Computed values

Si4O5N2 on Si(001), Si dangling bond (backed by three Si, a model of the Pb1 centre) near the interface, 1.0 Å into the Si from interface 2, total charge 0, reaction: Si-H + H′2 → Si-H′ + HH′ by r2SCAN (remark: one path at one site in one model; an end point may not be fully relaxed; the same calculation in HSE06 missed its lab check) => E_TS − E_IS 3.23 eV, barrier height for the reverse reaction 3.23 eV, energy difference between final and initial states, E_f − E_i 0.00 eV
C in Fd-3m, Li on C's site, in its lowest form at each charge by r2SCAN (remark: the spin is unsure) => (0/-1) acceptor level above the valence band 1.89 eV, pressure coefficient of ε(0/-1) − E_V -2 meV/GPa, pressure coefficient of the depth of the (0/-1) charge transition level below the conduction band edge 7 meV/GPa